DFT results

| Formula | Space group | System | Theory | Remark | Result |
|---|---|---|---|---|---|
| Al3Ga4Sb7 | R3m | - | rSCAN | doubtful: it includes the strain energy of another functional's geometry | ΔE_f -0.25 eV/atom |
| GaHf2Li | Fm-3m | - | PET-MAD-S 1.6 (machine-learned potential) | - | modulus of rigidity (Hill average) 17.66 GPa; Hill-averaged Young's modulus 49.60 GPa; elastic stiffness constant C11 91.35 GPa; elastic stiffness constant C12 84.35 GPa; elastic stiffness constant C44 43.53 GPa; Poisson's ratio from the Hill-averaged bulk and shear moduli 0.405 |
| Ba3Mg2As4 | C2/m | - | LDA | doubtful: it includes the strain energy of another functional's geometry | ΔE_f -1.01 eV/atom |
| Ca2LaNbO6 | C2/m | - | GGA-PBEsol | - | computed bandgap energy 3.00 eV |
| MgSn2Y | I4/mmm | - | r²SCAN | - | ΔE_f -0.45 eV/atom |
| Fr2PIBr4 | I4mm | - | PBE0 | - | computed bandgap energy 3.80 eV |
| ORb2Se2Zn2 | C2/m | under uniaxial strain of -2% in the [100] direction | DD-r²SCANH | - | computed smallest direct gap 4.006 eV |
| AlTiZr2 | P4/mmm | lattice fixed to that of MgZr2Ti | HSE | - | computed bandgap energy 0.00 eV |